Calculated properties

Al5 In1 N8 Y2 (R-3m); PET-OMAD-S+D3(BJ) (machine-learned potential); C44 128.0 GPa; ω<sub>max</sub>(Γ) of the simulation cell 727.9 cm-1; Poisson's ratio ν<sub>H</sub> in the Hill approximation 0.222; longitudinal acoustic velocity (polycrystalline average) 8.546 km/s; polycrystalline transverse sound velocity 5.106 km/s; θ<sub>D</sub> from elastic constants 779.6 K